[r2SCAN] Pt3 S4 Se4 (space group No. 146) (remark: doubtful: the cell and its end members may not have kept one structure): alloy formation enthalpy from the R-3 parent compounds Pt3Se8 and Pt3S8 = 25.25 meV per atom